Within r2SCAN+U, CsK2Mn(PO4)2 [C2/m] is found to have a 5p orbital population per Cs atom (occupied states) of 5.9, a centre of gravity of the occupied Cs 5p states with respect to the top of the valence band of -6.30 eV, a 3p orbital population per K atom (occupied states) of 6.0, a centre of gravity of the occupied K 3p states with respect to the top of the valence band of -11.65 eV, a 3d orbital population per Mn atom (occupied states) of 4.9 and a centre of gravity of the occupied Mn 3d states with respect to the top of the valence band of -3.20 eV.
Within r2SCAN, Mg14NiSn intermetallic [P-6m2] is found to have a Bader partial charge averaged over Ni sites of -3.70 e and a Bader partial charge averaged over Sn sites of -2.98 e.
Zr4AuC2P [P-6m2] was studied in r2SCAN, where its K_0 equals 166 GPa.
Within r2SCAN, Ca2Au6Al3 intermetallic [R-3c] is found to have a calculated energy gap of 0.00 eV.